DFT results

rev-vdW-DF2 run on (CH3)3CN-precovered Mo(321) (3.0 (CH3)3CN per nm²) with adsorbed Si2H6, 1.67 nm² cell (remark: an adsorbed state may be short-lived; only a state on top of the layer, and a chemisorbed one may have been missed; it may split as it lands; the layer has a lower arrangement that the search missed) finished: maximum Si-H bond length within the adsorbate = 1.50 Å, d(Si–Si) in the adsorbate = 2.35 Å
rev-vdW-DF2 run on SiH2CH3(ads) on C54-TiSi2(111) (Si-term., 10.3 Cl/nm² preadsorbed), 1.36 nm² cell (remark: the surface itself rearranges; the layer rearranges into a lower form than its reference; the layer has a lower arrangement that the search missed; may include a further rebuilding of the surface) finished: maximum Si-H bond length within the adsorbate = 1.65 Å